Sn$_2$Pb$_2$SiGe$_5$ (#5)
functional: WC
remark: doubtful: it includes the strain energy of another functional's geometry
mixing enthalpy with respect to C2 Sn$_2$Si$_3$Ge$_5$ and C2 Sn$_2$Pb$_3$Ge$_5$: 8.387 meV atom⁻¹

Ni2GeSi (Pmc21)
functional: PBEsol
volume per atom: 12.5 Å3/atom